DFT results

DFT-r2SCAN predicts that Fe3Al8 in C2/c has a compression modulus of 114 GPa. DFT-r2SCAN gives Mg₃Rh₂H₁₂ in Pn-3, No. 201 a mass loss as H₂ in the first decomposition step of 1.73 %. DFT-r2SCAN predicts that CaZrSe₃ (calcium zirconium selenide) in Pnma, No. 62 has a magnetic moment of 0.00 μ_B/atom. spin-polarised G₀W₀@r2SCAN+U (with r2SCAN+U's spin-orbit coupling added) predicts that Cu₃HgMnSbO₆ in P1, No. 1 (start: r²SCAN+U) has a lowest unoccupied d level relative to the conduction band minimum from G₀W₀ on top of r²SCAN+U including spin-orbit coupling of 0.00 eV. DFT-r2SCAN gives Ga₂RuO₆ in P2₁/c, No. 14 a volume per atom of 10.5 A^3/atom. DFT-r2SCAN gives CaMgMo2N4 in P63/mmc a magnetic moment of 0.00 μ_B/atom. Experimentally, SiO2 (phase not stated) has a mean surface energy of 0.287 J/m² (surface free energy in vacuo). DFT-r2SCAN predicts that a (310) slab of SiO₂ (silicon(IV) oxide) in I-42d, No. 122 has a γ_surf of 0.99 J/m2. DFT-r2SCAN predicts that Au2(O2)F6 in P-1 has a highest magnetic moment on any atom of 0.56 μ_B and a J_s of 0.00 T. DFT-r2SCAN predicts that NaCoH₄ in P4/mmm, No. 123 has a magnetic moment of 0.00 μ_B/atom. DFT-r2SCAN predicts that Rb₄NaGeO₃(NH)(NH₂) in P-1, No. 2 (gap: HSE06, wavelength: 589, thickness: 500) has a theoretical Kane energy at the minimum direct band gap of 0.21 eV. r2SCAN+U gives SrFeSi₂O₆ in P2₁/c, No. 14 a highest magnetic moment on any atom of 3.47 μ_B, a J_s of 0.00 T and a ferromagnetic stabilization energy relative to the lowest competing magnetic order of -2 meV per magnetic atom. DFT-r2SCAN predicts that Mn3Pd4In in Pmma has a volume per atom of 15.5 A^3/atom. DFT-r2SCAN gives a (100)-oriented ZrTi₃CrMn₃Fe₄ surface in Pm, No. 6 a γ_surf of 2.33 J/m2. DFT-r2SCAN predicts that CsInO₂ in I-42d, No. 122 has a ρ of 5.53 g/cm3 and an atomisation energy per atom of 3.87 eV atom⁻¹. r2SCAN+rVV10 gives GaNbMoO₇ in Cm, No. 8 a ρ of 4.77 g/cm3, a decomposition energy ΔE_d (compound minus competing phases) of 147 meV atom⁻¹ and an atomisation energy per atom of 5.84 eV atom⁻¹. DFT-r2SCAN gives Hf₂Mn₃Al in R-3m, No. 166 a ΔH_f of -0.28 eV atom⁻¹. r2SCAN+rVV10 gives Sr3As4O12Br2 in P-3 a ρ of 4.50 g/cm3, a decomposition energy ΔE_d (compound minus competing phases) of 21 meV atom⁻¹ and an atomisation energy per atom of 4.67 eV atom⁻¹. DFT-r2SCAN gives Y₂CuHfO₆ in P2₁/m, No. 11 a ρ of 7.11 g/cm3, a decomposition energy ΔE_d (compound minus competing phases) of 73 meV atom⁻¹ and an atomisation energy per atom of 6.74 eV atom⁻¹. r2SCAN+rVV10 gives a (01-14)-oriented Rb₂KI₂ surface in P3m1, No. 156 a γ_surf of 0.14 J/m2. DFT-r2SCAN gives TmCrGe in Pnma, No. 62 a ΔH_f of -0.64 eV atom⁻¹. DFT-r2SCAN gives FeAlGe2 in R-3m a ρ of 5.28 g/cm3, a decomposition energy ΔE_d (compound minus competing phases) of 99 meV atom⁻¹, an atomisation energy per atom of 4.03 eV atom⁻¹ and a DOS(E_F) of 0.24 per eV per atom. r2SCAN+U predicts that orthorhombic FeGaO3 in Pna21 has a volume per atom of 10.5 A^3/atom. r2SCAN+rVV10 predicts that Tl₂UO₆ in Pbcn, No. 60 has a magnetic moment of 0.00 μ_B/atom. DFT-r2SCAN predicts that CrBC in Pnma, No. 62 (spin polarisation off) has a volume per atom of 7.4 A^3/atom. DFT-r2SCAN predicts that CuSc₃O₆ in R3, No. 146 has a theoretical smallest direct gap of 1.51 eV. r2SCAN+rVV10 gives Mo₃S₇ in Cm, No. 8 a ΔH_f of -0.88 eV atom⁻¹. DFT-r2SCAN predicts that YGa₃O₆ in Pbca, No. 61 has a ΔH_f of -2.50 eV atom⁻¹. DFT-r2SCAN predicts that Mn₈Si in I4/mmm, No. 139 has a volume per atom of 13.3 A^3/atom. DFT-r2SCAN gives TiNb₄S₈ in R3m, No. 160 a volume per atom of 18.0 A^3/atom. DFT-r2SCAN gives CuAl3O6 in P-1 a ρ of 4.49 g/cm3, a decomposition energy ΔE_d (compound minus competing phases) of 90 meV atom⁻¹ and an atomisation energy per atom of 5.72 eV atom⁻¹. DFT-r2SCAN predicts that ScZr₃N₅ in R3, No. 146 (spin polarisation off) has a theoretical bandgap of 0.49 eV. DFT-r2SCAN gives LiTa3Ir3AlSn2 in Imm2 a volume per atom of 17.6 A^3/atom.